DFT results

crystal	space group	case	method	formation energy [eV]
orthorhombic RbB4CN3	#56	Va_N^0, N-rich limit	DFT (r2SCAN)	7.14
orthorhombic Ni2AlB2	#65	Va_Al^0, Al-rich limit	DFT (r2SCAN)	0.82
triclinic Zn23Be2S24	#1	Va_Zn^0, Zn-rich limit	DFT (r2SCAN)	0.19
LuScPd2	Fm-3m	neutral Pd vacancy, Pd-rich	DFT (r2SCAN)	2.11
trigonal Sr7Al2Se9	#149	Va_Se^0, Se-rich limit	r2SCAN+rVV10	4.17
NiScO3	P21/c	neutral O vacancy, O-rich	DFT (r2SCAN)	2.74
NaCa14B5N15	P4/m	neutral N vacancy, N-rich	DFT (r2SCAN)	0.73
tetragonal TiNiPd2	#123	Va_Ni^0, Ni-rich limit	DFT (r2SCAN)	1.65
hexagonal Er2RhSi3	#194	Va_Er^0, Er-rich limit	DFT (r2SCAN)	4.55
orthorhombic Ba2CdAs2	#72	Va_Cd^0, Cd-rich limit	DFT (r2SCAN)	1.45
triclinic Si2P2H7	#2	Va_Si^0, Si-rich limit	DFT (r2SCAN)	0.06
Ca2Al2O5	Ima2	neutral O vacancy, O-rich	DFT (r2SCAN)	6.32
CaLu2Hf3N6	C2/m	neutral N vacancy, N-rich	DFT (r2SCAN)	4.57
monoclinic CuSi4P3	#8	Va_Cu^0, Cu-rich limit	DFT (r2SCAN)	1.46
rhombohedral Lu7ScHf6N14	#148	Va_N^0, N-rich limit	DFT (r2SCAN)	4.57
tetragonal SrSn2Bi	#123	Va_Bi^0, Bi-rich limit	r2SCAN+rVV10	0.77
orthorhombic scandium sesquiselenide	#70	Va_Se^0, Se-rich limit	r2SCAN+rVV10	3.71
rhombohedral PaTaC2	#166	Va_C^0, C-rich limit	DFT (r2SCAN)	1.90
Ra3AcHf2Zr2O12	Pn-3m	neutral O vacancy, O-rich	DFT (r2SCAN)	7.02
orthorhombic Ag2SiSe3	#36	Va_Ag^0, Ag-rich limit	r2SCAN+rVV10	0.37
Mg2MnN2	Immm	neutral Mg vacancy, Mg-rich	r2SCAN+rVV10	1.54
rhombohedral Ba4Bi2S7	#166	Va_Bi^0, Bi-rich limit	r2SCAN+rVV10	2.36
rhombohedral NaBe2AlO4	#166	Va_O^0, O-rich limit	DFT (r2SCAN)	7.55
hexagonal Hf5Pt2Cu3In3Sn2	#186	Va_Cu^0, Cu-rich limit	r2SCAN+rVV10	1.16
trigonal CaAs2O6	#162	Va_O^0, O-rich limit	hybrid DFT (HSE06)	4.18
cubic lutetium sesquioxide	#206	Va_Lu^0, Lu-rich limit	DFT (r2SCAN)	13.95
NbPtAl	Cmcm	neutral Pt vacancy, Pt-rich	DFT (r2SCAN)	3.48
ZnNiGeO4	P4122	neutral O vacancy, O-rich	r2SCAN+U	5.01
tetragonal Ba10CuB5N12	#136	Va_Ba^0, Ba-rich limit	DFT (r2SCAN)	2.35
orthorhombic Zr3GeO8	#42	Va_O^0, O-rich limit	DFT (r2SCAN)	5.43
orthorhombic Pb3CdRu4O14	#53	Va_O^0, O-rich limit	DFT (r2SCAN)	0.35
tetragonal Ti2FeCo3GaGe	#129	Va_Fe^0, Fe-rich limit	DFT (r2SCAN)	0.19